First-principles data

SiH3CH3(ads) on NbSi2(10-12) (Si-term., 7.8 CH3O/nm² preadsorbed), slab cell with a surface area of 1.53 nm² by optB88-vdW//rev-vdW-DF2 (remark: the same calculation in rev-vdW-DF2 missed its lab check on clean surfaces; the surface itself rearranges; an adsorbed state may be short-lived; it binds differently on the clean surface) -> adsorption energy relative to that on the clean surface (positive = destabilized) 0.36 eV
a-GaZnO (Ga:Zn = 1:1), O atom (bonded to 2 Ga and 1 Zn; 3.72 Å from the defect) at interstitial H (charge +1; as a hydroxyl; nearest metals Ga at 2.4 Å, Zn at 2.6 Å, Ga at 3.2 Å, Zn at 3.4 Å and Zn at 3.6 Å) by DFT-r2SCAN (remark: such values missed their lab check; a learned potential made the glass; includes a lasting rearrangement of the glass) -> C_Q (e²qQ/h) of ¹⁷O 5.43 MHz, η (EFG) 0.25
Si dangling bond (backed by three C) with added SH near the interface of SiO2 on the polar faces of 4H-SiC (model 3), 0.7 Å from the SiO2/4H-SiC(0001) Si-face interface (interface 1), on the 4H-SiC side by DFT-r2SCAN (remark: one site in one model; the site was built around H, so may be tight; a lower structure may be missing; its depth differs with its charge; not checked against measurements) -> binding energy of SH at the defect relative to a free SH radical (positive if bound), same charge 0 before and after 3.48 eV, binding energy (positive if bound) relative to a free SH radical (Fermi level at the VBM of 4H-SiC) 2.41 eV, binding energy (positive if bound) relative to a free SH radical (Fermi level at mid-gap of 4H-SiC) 3.48 eV, binding energy (positive if bound) relative to a free SH radical (Fermi level at the CBM of 4H-SiC) 3.32 eV
hydroxylated m-ZrO2(-111) at a bridging OH coverage of 4.5 nm⁻², surface Zr atom (bonded to 8 O; 1.9 Å below the adsorbate-free surface's top heavy atom) beside intact adsorbed CF3COOH, adsorbate coverage of 0.75 per nm² by r²SCAN ΔSCF on r²SCAN+rVV10 geometries (remark: its lab check passed, but had no case like this; its calibration, in a metal, may not carry over; at best metastable, as a reacted form is lower; a bond of the surface opens; less sure for a transition metal in a compound) -> Zr 3d5/2 core ionization energy (relative to the vacuum level of the surface with no adsorbate, calibrated using one experimental peak) 186.31 eV
amorphous SiO2 surface with OH at an areal density of 4.1 nm⁻², surface Si atom (bonded to 3 O, and to O of the adsorbate; 1.7 Å below the adsorbate-free surface's top heavy atom) beside intact adsorbed OH, adsorbate coverage of 0.69 per nm² by r²SCAN on r²SCAN+rVV10 geometries (remark: one small patch, and a learned potential made the glass; the surface is metastable, as it has a lower form; a bond of the surface opens) -> Bader charge on Si in the ground state 3.22 e, Bader atomic charge q(Si) in the core-hole final state, hole charge counted 3.49 e
alpha-Al2O3, complex of a Si-for-Al substitution and a Ca-for-Al substitution (Si(Al)–Ca(Al)), charge +2, spin 1, about C1 symmetry, nucleus: Si with 6 O at 1.80 to 1.84 Å, part of the defect, 5.28 Å from the atom with the most spin by r²SCAN on HSE06 geometries (remark: the isotropic part lacks core polarization) -> ²⁹Si isotropic hf coupling (Axx + Ayy + Azz)/3 0.50 MHz, b(²⁹Si) (A∥ = a + 2b) -0.08 MHz
MoP in P-6m2, Cl migration by the interstitial mechanism, on the way Cl takes a site of P and pushes that atom out by PBEsol on rescaled r²SCAN geometries (remark: not checked against measurements; the small cell strains the saddle, raising its energy; reaching this path from the most stable site may cost more) -> classical energy barrier to three-dimensional migration (no ZPE) 2.55 eV, migration energy Em for three-dimensional diffusion including r2SCAN ZPE 2.52 eV
bare Si(100), with buckled dimers (p(2×2)), band of the rock of CH3 bonded to N (the highest in wavenumber of 3 such; 3 modes per cell) at the reacting site after the step HfCp(NMe2)3 → Hf(C5H5)(NMe2)2* + NMe2*, 1.2 nm² cell by DFT-PBEsol (remark: the product may have lower forms) -> harmonic freq. (intensity-weighted avg.) 1197 cm-1
In diffusion in bulk fcc Rh by DFT-PBEsol (remark: the same calculation in r2SCAN missed its lab check) -> vacancy-mediated migration barrier of substitutional In on Rh sites, as an In–vacancy pair 2.02 eV
hydroxylated (0001) slab of hexagonal La2O3 (OH coverage: 10.0 nm⁻²), O atom (bonded to H and C, and to La of the surface; donating an H bond to O) of intact adsorbed MeOH, adsorbate coverage of 0.83 per nm² by r²SCAN+rVV10 (remark: one of several forms of this termination; the surface is metastable, as it has a lower form; a bond of the surface opens) -> internuclear distance of the oxygen-hydrogen bond 1.02 Å, internuclear distance of the oxygen-carbon bond 1.42 Å, O–La(surf) bond length 2.66 Å, H···O distance of the donated hydrogen bond 1.52 Å, Δz above the uppermost heavy atom of the adsorbate-free surface 0.7 Å
hexagonal GeO2, interstitial Cl (Cl(i)) diffusion, path: the lowest for long-range travel along one line, charge -1 by DFT-r2SCAN (remark: a rival form or path lies close; not checked against measurements) -> migration volume ΔVm = ∂Em/∂P 1.4 Å3, dE_m/dε for in-plane biaxial strain, (001) plane (ε > 0 in tension) -4 meV/%, lower limit over orientations of the slope of hopping barrier versus tensile strain, uniaxial loading along [100] -35 meV/%, maximum strain derivative of the migration barrier over orientations, uniaxial stress along [100] (tensile strain positive) 24 meV/%
bare cubic TaN(100), distorted, Sn atom (in C6H18N3Sn; bonded to 3 N, and to Ta of the surface) of reacted Sn(NMe2)4 (split into C6H18N3Sn (on Ta) and C2H6N (on Ta)), coverage 0.65 per nm² by PBEsol ΔSCF on r²SCAN+rVV10 geometries (remark: not checked against measurements; the thin slab distorts; the surface is metastable, as it has a lower form; the slab is probably too thin, so it may be 0.4 eV off; other products may be lower) -> core-level Sn 3d5/2 binding-energy shift (relative to Sn bonded to 4 N in gaseous Sn(NMe2)4, after adding the adsorbate-free surface's work function) -1.54 eV
reaction Ir(cod)(Cp)* → Ir(Cp)* + cod* on Ir(211) precovered with 7.7 CO per nm², 1.82 nm² cell, cod: 1,5-cyclooctadiene by harmonic transition-state theory on r²SCAN+rVV10//rev-vdW-DF2 (remark: the same calculation in rev-vdW-DF2 missed its lab check on clean surfaces' barriers; the barrier may be too high, as the path starts above the reactants' lowest state; no saddle was found on the path; may be too fast, as any rise to the separated fragments isn't counted) -> log10 of the forward rate coefficient in s⁻¹ at 200 °C -50.1, log10 of the forward rate coefficient in s⁻¹ at 300 °C -38.8, log10 of the forward rate coefficient in s⁻¹ at 400 °C -31.0, log10(reaction probability per collision from the gas) at 300 °C, site blocking by the layer ignored -39.5
zircon-type HfSiO4, complex of a H interstitial defect and an Y-for-Hf substitution (H(i)–Y(Hf)), charge -1, spin 1/2, about C1 symmetry, nucleus: O with 1 Si at 1.64 Å and 2 Hf at 2.12 to 2.28 Å, 2.02 Å from the atom with the most spin by DFT-HSE06 (remark: this charge is never the stable one) -> isotropic hyperfine interaction with the oxygen-17 nucleus -37.3 MHz, A_dip(¹⁷O) (A∥ = A_iso + 2A_dip) -13.6 MHz, ¹⁷O quadrupolar coupling constant CQ -2.73 MHz, quadrupole asymmetry parameter 0.70, integrated spin magnetization in the atom's Voronoi volume 0.075 electrons, l = 0 projected spin population in the atom's PAW sphere 0.005 electrons
amorphous phase of In-Ga-Zn-O with 4:2:3 cation stoichiometry, O atom (bonded to 1 In and 2 Zn; to 2 In and 2 Zn without the defect; 2.51 Å from the defect) at an O vacancy with one H 2.7 Å away (charge -1; as H on metal; the missing O was bonded to 1 In, 1 Ga and 1 Zn; the metals nearest to the vacant site are Zn at 1.8 Å, In at 1.8 Å, In at 2.8 Å, In at 2.9 Å and Ga at 3.1 Å) by DFT-r2SCAN (remark: such values missed their lab check; a learned potential made the glass; metals trap two of the electrons, and in HSE06 such forms are almost never as stable as charge +1) -> C_Q (e²qQ/h) of ¹⁷O -3.26 MHz, η (EFG) 0.82
orthorhombic Si2CN4 in Aea2, Ru-for-Si substitution (Ru(Si)) by DFT-r2SCAN (remark: this charge state isn't settled) -> ruthenium Bader net charge at a total defect charge of +2 1.67 e, ruthenium Bader net charge at a total defect charge of -2 0.97 e, ruthenium Bader net charge at a total defect charge of -3 0.86 e
baddeleyite-type HfO2, complex of a Nb-for-Hf substitution and a C-for-O substitution (Nb(Hf)–C(O)), net charge +3, at the O lattice position having 3 Hf atoms 2.04 to 2.14 Å away by DFT-r2SCAN -> net Bader charge of one oxygen atom located 1.5 Å from the centre of the defect -1.17 e, net Bader charge of one oxygen atom located 1.6 Å from the centre of the defect -1.19 e, net Bader charge of one oxygen atom located 2.3 Å from the centre of the defect -1.32 e, net Bader charge of one oxygen atom located 2.4 Å from the centre of the defect -1.29 e, net Bader charge of one oxygen atom located 2.6 Å from the centre of the defect -1.29 e, net Bader charge of one oxygen atom located 2.8 Å from the centre of the defect -1.31 e
cubic Ta in Im-3m, substitutional Ir on the Ta site at the 1/2⟨111⟩ edge dislocation, dislocation with b = 1/2⟨111⟩ lying along ⟨112⟩ in the (110) slip plane, defect–image distance 8.0 Å along the line by DFT-PBEsol -> nearest-neighbor distance of Ir at the dislocation core 2.53 Å, Löwdin atomic charge of Ir at the dislocation core 0.34 e, distance from the dislocation core center to the most stable site 1.2 Å, Voronoi excess volume of its most favourable core site before segregation -3.2 %
5-layer stack of InSe in AbbA BccB CaaC BccB AbbA stacking, stacking notation starts at the bottom, capitals mark anions by rev-vdW-DF2 (remark: not checked against measurements; sensitive to the choice of valence shells) -> areal binding energy per interlayer interface 15.87 meV/Å^2
saddle point for breaking the Ga-N bond of the GaF2(H2O)-NHGa(OH)2(H2O) cluster (GaN model) by the OH⁻ anion in water, 3 further explicit waters, etchant at 1 mol/L, hydrolysis; at this point: Ga-N breaks by B3LYP-D4/C-PCM -> interatomic distance r(Ga-N) for the bond to the departing group 2.946 Å, unsigned wavenumber of the imaginary mode 149 cm-1
GaN, Al-for-Ga substitution (Al(Ga)), 0 charge state, C_3v configuration by DFT-r2SCAN -> mean separation of the defect's aluminum atom from 4 neighbouring nitrogen atoms 1.893 Å, total spin moment m_spin 0 μ_B
bilayer of GaSe-type Ga2SSe (Se-Ga-Ga-S from the bottom) on HfS2 in AbC CaaC stacking, stacking listed bottom to top, anions in uppercase, layers strained to a common in-plane lattice constant by rev-vdW-DF2 (remark: not checked against measurements) -> Δφ (electrostatic potential in vacuum, above minus below) -133.9 mV
reaction Al(EtCp)Cl* → AlCl* + (EtCp)* on Al/Ru-terminated RuAl(110) by r²SCAN+rVV10//rev-vdW-DF2 (remark: the same calculation in rev-vdW-DF2 missed its lab check; an adsorbate's ring lies on the surface, and has nearly left its metal; the slab's lower magnetic state isn't used) -> barrier height from the adsorbed reactant to the transition state 0.11 eV
N diffusion along the Σ13 (320)[001] symmetric tilt grain boundary in fcc Cu by DFT-r2SCAN (remark: this method missed its lab check) -> Q ∥ [001] (incl. any defect formation) 0.68 eV, Q ∥ [2-30] (incl. any defect formation) 1.32 eV, minimum activation energy over directions, referenced to bulk diffusion -0.40 eV, difference between grain-boundary and bulk activation energies plus segregation energy (lowest-barrier direction) -1.18 eV